DFT results

r2SCAN+rVV10 run on Hf(OEt)4 adsorbed on amorphous SiO2 with 4.1 OH per nm², coverage 0.34 per nm², reacted: split into HfC6H15O3 (on O) and C2H5O (on Si), 1 Hf-O bond opened (remark: this method missed its lab check; one small patch, and a learned potential made the glass; counts from the monomer, though the vapour can be largely dimers; the surface is metastable, as it has a lower form; other products may be lower) finished: reactive adsorption energy from the gas (negative if exothermic) = -1.97 eV